With DFT-LDA, we obtain for a parallel bilayer of GaSe sliding from AbbA BccB to AbbA CaaC stacking (at +2% biaxial strain, sites lettered from the bottom, anions in capitals) (remark: not checked against measurements) a shear DW energy (FK model) of 0.721 eV/nm, a Frenkel-Kontorova tensile soliton energy of 1.138 eV/nm and a tensile domain-wall width w from the Frenkel-Kontorova (FK) model of 6.11 nm. Calculations on diffusion of the pair of substitutional Ru and a vacancy on Al sites in bulk L12 Al3Sc with RPBE (remark: not checked against measurements) yield a migration barrier Em of 1.83 eV. Calculations on an O atom (bonded to 2 Ga and 1 Zn; 2.90 Å from the defect) at interstitial H (charge +1; as a hydroxyl; nearest metals Ga at 2.4 Å, Ga at 2.5 Å, Zn at 2.5 Å, Ga at 2.6 Å and Ga at 3.4 Å) in amorphous GaZnO_x (Ga/Zn = 2/1) with LAK on r2SCAN geometries (remark: such values missed their lab check; a learned potential made the glass; includes a lasting rearrangement of the glass) yield a ¹⁷O NMR quadrupolar coupling parameter C_Q of 6.04 MHz. With HSE06 on r2SCAN geometries, we obtain for an O atom (bonded to 2 In and 1 Ga; 3.28 Å from the defect) at an O vacancy with one H 4.0 Å away (charge -1; as H on metal; the missing O was bonded to 2 In and 2 Zn; the metals nearest to the vacant site are Ga at 1.6 Å, In at 1.6 Å, Zn at 2.1 Å, Ga at 3.2 Å and Zn at 3.4 Å) in amorphous mixed oxide of indium, gallium and zinc in the atomic proportions 3:1:1 (remark: such values missed their lab check; a learned potential made the glass; it may ionize in a larger cell; metals trap two of the electrons, and in HSE06 such forms are almost never as stable as charge +1) a ¹⁷O NMR quadrupolar coupling parameter C_Q of 2.27 MHz. Calculations on a surface O atom (bonded to H and Si, and to Al of the adsorbate; donating an H bond to O; level with the adsorbate-free surface's top heavy atom) beside the adsorbed product of the step O-H* + AlMe3 → O-AlMe2* + CH4 on low quartz SiO2(10-10) with 7.6 vicinal hydroxyls per nm² (coverage 0.76 per nm²) with r2SCAN+rVV10 (remark: the product may have lower forms) yield an O–H bond length of 1.00 Å, an O–Si bond length of 1.66 Å, an O–Al bond length to the adsorbate of 1.98 Å and a H-bond distance between its own H and the accepting O atom of 1.62 Å. Calculations on an O vacancy with added NH near the interface of amorphous Al2O3 on ZnO(11-20) (0.5 Å into the amorphous Al2O3 from interface 1) with HSE06 hybrid DFT (remark: one site in one model; the passivant doesn't stay bonded at the defect; this method missed its lab check) yield a Fermi-contact term A_iso for N-14, atom of highest spin density, q = +1 of 25.6 MHz. With HSE06 hybrid DFT, we obtain for bismuth replacing yttrium (Bi_Y) in cubic Y2O3 in Ia-3, #206 (on the Y site with 6 O neighbours at a mean 2.28 Å, net spin 1 μB at charge -1 and 0 μB at charge -2, in a metastable form at charge -2) (remark: one charge is never the lowest (negative U); the host also self-traps holes; such values missed their lab check) a PL band width W(0 K) for hole capture by the -2 state of 0.43 eV. Calculations on K/Ta co-substituted Sr4Ti3O10 (Ruddlesden-Popper phase, 1 K replacing Sr and 1 Ta replacing Ti in 2 f.u.) (lowest arrangement found, stress-free, space group C2, the ideal Ruddlesden-Popper cell's axes a ≤ b) with PBEsol on r2SCAN+rVV10 geometries (remark: not checked against measurements) yield a mean Born effective charge Z*aa of Ti of 6.87 e, an average Born effective charge of Ti along the b axis of 6.86 e, a Born effective charge along c averaged over all Ti ions of 5.48 e, a mean Born effective charge Z*aa of Ta of 7.86 e, an average Born effective charge of Ta along the b axis of 7.89 e and a Born effective charge along c averaged over all Ta ions of 6.46 e.